{"compound": "AlBP₂", "space_group": "R3m, rhombohedral", "system": "+2% uniaxial strain along [11-20], other dimensions held", "method": "PBEsol", "⟨dNN⟩ [Å]": 2.082, "minimum distance from B to its nearest neighbors [Å]": 1.971, "distance from B to its farthest first-shell neighbor [Å]": 2.144}
{"compound": "KSnSb", "space_group": "P6₃mc, hexagonal", "system": "on the lattice of KSnAs", "method": "PBEsol", "⟨dNN⟩ [Å]": 2.989, "mean distance d_avg of the 3 nearest atoms from the Sb site [Å]": 2.805}
{"compound": "AlB2-type ScB₂", "space_group": "P6/mmm, hexagonal", "system": "+1.6% biaxial strain in the (10-10) plane, other dimensions held", "method": "PBEsol", "⟨dNN⟩ [Å]": 2.045, "minimum distance from B to its nearest neighbors [Å]": 1.804, "distance from B to its farthest first-shell neighbor [Å]": 1.827}
{"compound": "LiNi₂Sn", "space_group": "Fm3̄m, cubic", "system": "on the lattice of MgNi2Sn", "method": "r²SCAN", "⟨dNN⟩ [Å]": 2.646, "mean distance d_avg of the 8 nearest atoms from the Li site [Å]": 2.646}
{"compound": "VNbC", "space_group": "P3m1, trigonal", "system": "on the lattice of TaNbC", "method": "PBEsol", "⟨dNN⟩ [Å]": 2.128, "mean distance d_avg of the 3 nearest atoms from the V site [Å]": 2.085}
{"compound": "AlB2-type MgB₂", "space_group": "P6/mmm, hexagonal", "system": "+1.6% uniaxial strain along [0001], other dimensions held", "method": "PBEsol", "⟨dNN⟩ [Å]": 2.015, "minimum distance from Mg to its nearest neighbors [Å]": 2.506, "distance from Mg to its farthest first-shell neighbor [Å]": 2.506}
{"compound": "TiNiGe", "space_group": "F4̄3m, cubic", "system": "on the lattice of TiPtGe", "method": "PBEsol", "⟨dNN⟩ [Å]": 2.563, "mean distance d_avg of the 8 nearest atoms from the Ni site [Å]": 2.563}
{"compound": "cubic Mg₂Sn", "system": "on the lattice of Mg2Pb", "method": "PBEsol", "⟨dNN⟩ [Å]": 2.957, "mean distance d_avg of the 8 nearest atoms from the Sn site [Å]": 2.957}